Calculated properties

hydroxyl-covered MgO(111) with a starting bridging OH coverage of 13.1 nm⁻², after ligand exchange of 3.3 OH per nm² for F, reaction OH(surface) + HF(g) → F(surface) + H2O(g), periodic surface cell, 0.92 nm² in area / HSE06//r²SCAN+rVV10 (remark: not checked against measurements) / mean energy change of the reaction on going from zero to this coverage -0.94 eV / average reaction energy from 1.1 per nm² to this coverage -0.92 eV
amorphous SiO2 surface model (OH coverage = 4.1 nm⁻²), band of the skeletal bend at N bonded to two C and Si (mixed with the skeletal bend at Si bonded to two C, N and O; one mode per cell) at the reacting site after the step O-H* + SiMe3(NEt2) → O-SiMe2(NEt2)* + CH4, computational cell 1.5 nm² in area / DFT (PBEsol) (remark: not checked against measurements; one small patch, and a learned potential made the glass; the product may have lower forms) / infrared intensity per cell for polarization perpendicular to the surface 17 km/mol
the reaction N2H4* → NH2NH* + H* on Rh(211) precovered with 1.7 acac per nm², 1.78 nm² cell, acac: acetylacetonate / harmonic transition-state theory on RPBE//rev-vdW-DF2 / log10(k1/s⁻¹), forward step, T = 200 °C 6.1 / log10(k1/s⁻¹), forward step, T = 300 °C 7.5 / log10(k1/s⁻¹), forward step, T = 400 °C 8.4 / log10 kb (s⁻¹ per site, unit coverages) at 300 °C 5.4
interstitial O atom close to the interface between Al2O3 and 4H-SiC(0001), C-face (000-1) 4H-SiC/a-Al2O3 interface 2, 5.2 Å on the Al2O3 side, bonded to 2 Al in the 0 state and to 3 Al in the -2 state / r2SCAN meta-GGA (remark: one site in one model; one charge is only metastable; the defect moves or rebonds away from this site; its depth differs with its charge; the same calculation in HSE06 missed its lab check) / thermodynamic charge-state transition energy (0/-2) measured from the valence band top of 4H-SiC -0.26 eV
GaN, Cd-vacancy pair (Cd_Ga–V_Ga), total spin moment of 2 μB in the -2 charge state and 1 μB in the -3 charge state / r²SCAN + one-dimensional multiphonon theory with HSE06 coupling (remark: the pair isn't bound at some charges; from an extrapolated curve; such values missed their lab check badly, and real capture can be far faster) / direct non-radiative multiphonon capture cross-section for electrons at 300 K, defect initially in charge state -2 3.5e-21 cm²
NH2 on clean amorphous Al2O3, associative (non-dissociative) adsorption at 0.90 nm⁻² / r²SCAN+rVV10 (remark: one small patch, and a learned potential made the glass) / d_min(N_ads-Al_surf) 1.89 Å / largest adsorption-induced change in N-H bond length -0.012 Å
V_Si near the interface of HfO2/SiO2 on Si(110), 6.5 Å into the Si from interface 4, the lower (110) face of Si against SiO2, at a site bonded to 4 Si / HSE06 hybrid DFT (remark: one site in one model; a nearby site is lower; a lower state of another sort isn't counted; this method missed its lab check) / charge transition level above the Si VBM for 0 → -1, at the fixed geometry of the initial charge state 0.95 eV / ionic relaxation energy in charge state -1 after a vertical transition from charge state 0 0.24 eV / charge transition level above the Si VBM for -1 → 0, at the fixed geometry of the initial charge state 0.50 eV / ionic relaxation energy in charge state 0 after a vertical transition from charge state -1 0.20 eV / 1D configuration coordinate offset ΔQ, charge states 0/-1 3.9 amu^½ Å
reaction Al(Me-amd)Cl2* → AlCl2* + Me-amd* on Al/Cu-terminated θ-CuAl2(101), Me-amd: N,N'-dimethylacetamidinate / harmonic transition-state theory on optB88-vdW//rev-vdW-DF2 (remark: the same calculation in rev-vdW-DF2 missed its lab check on barriers) / log10(k1/s⁻¹), forward step, T = 200 °C 8.2 / log10(k1/s⁻¹), forward step, T = 300 °C 9.1 / log10(k1/s⁻¹), forward step, T = 400 °C 9.8 / base-10 logarithm of the reactive sticking coefficient at 300 °C 0.0